Computed values

compound & case & theory & smallest WBI between Co and a bonded I atom & greatest Wiberg index W(Co–I) & smallest Wiberg bond order among the Co–OH2 bonds & largest Co–O(water) Wiberg bond index \\
\hline
aqueous [CoI2(H2O)4] & octahedral, quartet & ωB97M-V/SMD//B3LYP-D4 with no outer waters & 0.23 & 0.26 & 0.15 & 0.16 \\